- AgNa2Cl3 (silver sodium chloride) (P-3m1, No. 164), constrained to the KNa2Cl3 lattice: PBEsol0 theoretical smallest direct gap 4.739 eV